* Ag7 Al3 Ca2 in P2/m, neutral Ag on the Al site (Ag$_{\mathrm{Al}}$) (next to 7 Ag and 1 Al), cell size N$_{atoms}$ = 24: MS-B86bl average DOS within approximately ±0.4 eV of the Fermi level 0.395 states/eV per atom
* Ca2 Cu4 Ge3 Zn1 in P-4m2, neutral Zn on the Ca site (Zn$_{\mathrm{Ca}}$), cell size N$_{atoms}$ = 30: PBEsol average DOS within approximately ±0.4 eV of the Fermi level 0.386 states/eV per atom
* Ag1 Cu7 in Fmmm, Li incorporated on the Ag sublattice (Li$_{\mathrm{Ag}}$), 1/4 substitution: r²SCAN+SOC average DOS within approximately ±0.4 eV of the Fermi level 0.287 states/eV per atom
* Ag2 In1 S1 Se2 in Cc: HSE06 average DOS within approximately ±0.4 eV of the Fermi level 0.462 states/eV per atom
* Pt2 S1 Se5 Ta1 in P3m1: r²SCAN+SOC average DOS within approximately ±0.4 eV of the Fermi level 0.242 states/eV per atom
* Ni2 Rh1 Ta1 in Amm2: HSE06 average DOS within approximately ±0.4 eV of the Fermi level 0.287 states/eV per atom
* Cu2 La1 Zn4 in I4/mmm, Y incorporated on the La sublattice (Y$_{\mathrm{La}}$), 1/4 substitution: optB88-vdW average DOS within approximately ±0.4 eV of the Fermi level 0.317 states/eV per atom
* CsCl-type YAl: HSE06 average DOS within approximately ±0.4 eV of the Fermi level 0.295 states/eV per atom
* Br1 S11 Sn6 Te4 Zr2 in Cm: r²SCAN average DOS within approximately ±0.4 eV of the Fermi level 0.227 states/eV per atom
* Ni1 Ru2 in Cmcm, Au incorporated on the Ni sublattice (Au$_{\mathrm{Ni}}$), 1/12 substitution: HSE06 average DOS within approximately ±0.4 eV of the Fermi level 0.827 states/eV per atom
* Al3 Cu1 Pd4 in P4/mmm: AM05 average DOS within approximately ±0.4 eV of the Fermi level 0.329 states/eV per atom
* In6 Zr1 in Fm-3m: MS-B86bl average DOS within approximately ±0.4 eV of the Fermi level 0.530 states/eV per atom